Simulation summary

1. a random zinc-blende Ga0.75Al0.25P alloy: r²SCAN mean Bader partial charge of Ga 0.92 e, mean Bader partial charge of Al 2.21 e, mean Bader partial charge of P -1.25 e